[DFT-PBEsol] GaB4P5 [Cm]: a = 11.00 angstrom, cell length b = 3.300 angstrom, cell parameter along the c axis = 8.166 angstrom, mass per unit volume = 3.428 g/cm^3, ⟨d_NN⟩ = 1.997 angstrom, lattice angle β of the conventional cell = 118.9 deg
[DFT-PBEsol] CuAu-type InCuS₂, under uniaxial strain of +1% in the [100] direction: wavenumber of the lowest-lying optical phonon at the Brillouin zone centre (negative if imaginary) = 62.78 1/cm